- Si(100)-(2×1) with one OH and one H coadsorbed on each dimer in a non-alternating arrangement along the row, Si atom (in SiH2; bonded to 2 H, and to O and Si of the surface) of reacted SiH2 (turned into H3OSi (with OH from the slab, on Si)), θ = 0.85 nm⁻²: r2SCAN ΔSCF on r2SCAN+rVV10 geometries (remark: its lab check passed, but had no case like this; the surface is metastable, as it has a lower form; other products may be lower) Si 2p3/2 binding energy (referenced to the vacuum level of the adsorbate-free surface, calibrated to one measured line) 105.02 eV, Si 2p3/2 core-level shift with respect to the substrate line 1.45 eV, initial-state component of the Si 2p3/2 binding energy shift with respect to the substrate line 0.17 eV, final-state (screening) contribution to the Si 2p3/2 binding energy shift from the substrate line 1.28 eV